Computed values

1. low-density amorphous structure of InGaZnO4 at 4.75 grams per cubic centimetre, O atom (neighbours Zn at 1.89 Å (which has 3 O), In at 2.10 Å (4 O), In at 2.13 Å (5 O); 2.67 Å from the defect) at an O vacancy holding two H (charge +1; as H2; the missing O was bonded to 2 In, 1 Ga and 1 Zn; nearest metals Zn at 2.2 Å, Ga at 2.3 Å, In at 2.6 Å, In at 2.6 Å and Ga at 3.2 Å): HSE06 on r²SCAN geometries (remark: a learned potential made the glass; this form is never the stable one in HSE06) net s spin on the atom (in its PAW sphere) 0.007 electrons, net p spin on the atom (in its PAW sphere) 0.055 electrons